Simulation summary

| Formula | Space group | System | Method | Remark | Result |
|---|---|---|---|---|---|
| Ca2Pt2Pd2P3(1 0 0) surface | I-4m2, #119 | 4.1 Å thick film | optB88-vdW | - | density of states within about 0.2 eV of the Fermi level 0.527 states/eV per atom |
| HfPtNiIn | - | (110) film, about 9 Å thick, with Sn for the outermost In | HSE06 | - | density of states within about 0.2 eV of the Fermi level 0.447 states/eV per atom |
| Pt5In | C2/m, #12 | - | vdW-DF-cx | - | density of states within about 0.2 eV of the Fermi level 0.936 states/eV per atom |
| BaTiBi3(10-10) surface | P6_3/mmc, #194 | 6.5 Å thick film | BEEF-vdW | - | density of states within about 0.2 eV of the Fermi level 0.987 states/eV per atom |
| Nb8V2Mo | - | thin (100)-oriented layer, about 8 Å thick, orientation given in the ordered crystal's axes, with tungsten in place of the outermost vanadium | r2SCAN | doubtful | density of states within about 0.2 eV of the Fermi level 0.949 states/eV per atom |
| Sc4Au2CuGa(11-20) surface | R-3m, #166 | 7.0 Å thick film | r2SCAN | - | density of states within about 0.2 eV of the Fermi level 0.684 states/eV per atom |
| Y3RhPd2InSn2(1 1 0) surface | Amm2, #38 | 7.1 Å thick film | PBEsol | - | density of states within about 0.2 eV of the Fermi level 0.544 states/eV per atom |
| MnIr2Ni6 | P-1, #2 | - | PBEsol | not the ground state | density of states within about 0.2 eV of the Fermi level 1.569 states/eV per atom; spin polarisation near the Fermi level 9.17 %; shear modulus (Hill average) 113.0 GPa; Young's modulus (Hill average) 294.1 GPa; largest spin moment on one atom 2.596 μB; Poisson's ratio (Hill average) 0.301 |
| MnFe8(1 1 0) surface | I4/mmm, #139 | 11.8 Å thick film | SOGGA | - | density of states within about 0.2 eV of the Fermi level 1.145 states/eV per atom; spin polarisation near the Fermi level 28.71 %; largest spin moment on one atom 2.402 μB |
| Ag4Sn(1 1 0) surface | I4/m, #87 | 9.2 Å thick film | HISS | - | density of states within about 0.2 eV of the Fermi level 0.246 states/eV per atom |
| Nb5Te | Cmmm, #65 | - | r2SCAN | - | density of states within about 0.2 eV of the Fermi level 0.638 states/eV per atom |
| Hf4GaAsN2(11-20) surface | P-6m2, #187 | 8.2 Å thick film | HSE06 | - | density of states within about 0.2 eV of the Fermi level 0.406 states/eV per atom |
| YPd3Au4(1 0 0) surface | Immm, #71 | 7.9 Å thick film | r2SCAN+SOC | - | density of states within about 0.2 eV of the Fermi level 0.376 states/eV per atom |
| Zr3N2 | R3m, #160 | - | PBEsol | - | density of states within about 0.2 eV of the Fermi level 0.720 states/eV per atom |
| Ti3Co2Ga3(10-10) surface | P-62m, #189 | 11.4 Å thick film | LDA | - | density of states within about 0.2 eV of the Fermi level 0.745 states/eV per atom |
| HfNiSi3 | Cmmm, #65 | - | HISS | - | density of states within about 0.2 eV of the Fermi level 0.153 states/eV per atom |